Mo2W2S7Te (space group P3m1) was studied in LDA, where its calculated electronic band gap equals 0.33 eV.

Within PBEsol, Au3AgIn3Sb2 (space group I-4m2) (-1% biaxial strain in the (110) plane) is found to have a calculated electronic band gap of 0.00 eV.